Simulation summary

We ran rev-vdW-DF2 on As2Se2S (C2/m) and found that its interchain E<sub>b</sub> is 394 meV/Å and its ΔE (isolated chain − lowest-energy solid) is 445 meV/Å.

We ran optB86b-vdW on PaCl<sub>5</sub> (C2/c) and found that its interchain E<sub>b</sub> is 150 meV/Å and its ΔE (isolated chain − lowest-energy solid) is 150 meV/Å.

We ran r2SCAN+rVV10 on BSe<sub>2</sub> (P2<sub>1</sub>/c) and found that its interchain E<sub>b</sub> is 125 meV/Å.

When MoBr<sub>2</sub>Cl<sub>2</sub> (Immm) is calculated with r2SCAN+D4, the interchain E<sub>b</sub> is 137 meV/Å and the ΔE (isolated chain − lowest-energy solid) is 193 meV/Å.